crystal & case & theory & quadrupole coupling eQVzz/h of ⁶⁹Ga [MHz] & net spin on the atom (in its Voronoi cell) [electrons] \\
\hline
GaN & Fe_Ga-F_N complex, charge +2, spin 5/2, about Cs symmetry, nucleus: Ga with 4 N at 1.93 to 1.97 Å, 3.1 Å from the atom with the most spin, mean of 2 alike & DD-PBE0 on HSE06 geometries & 10.8 & 0.010 \\